Calculated properties

Mg6S5Te in R3 / WC / directionally averaged hole effective mass (harmonic mean) 0.835 m_0
monoclinic Pd2PtZn2O8 in #12 / DFT-r2SCAN / lattice constant a 9.719 Å / b lattice parameter 5.926 Å / c 5.268 Å / mass density 7.453 g/cm^3 / mean nearest-neighbour (NN) spacing 1.989 Å / conventional unit cell angle β 101.7 °
tetragonal HfTiNbGe in #99 / DFT-r2SCAN / single-crystal elastic constant C13 98.96 GPa / single-crystal elastic constant C33 218.3 GPa / single-crystal elastic constant C44 72.32 GPa / Hill-averaged Poisson ratio 0.342 / longitudinal wave velocity of the polycrystalline aggregate 4.681 km/s / polycrystalline transverse sound velocity 2.292 km/s
Fe2Pd2Ni3 in C2/m, +1.6% biaxial strain in the (001) plane, other dimensions held / DFT-PBEsol / mean nearest-neighbour (NN) spacing 2.525 Å / shortest Fe–neighbor distance in the first coordination shell 2.507 Å / d_max from Fe to its first coordination shell 2.712 Å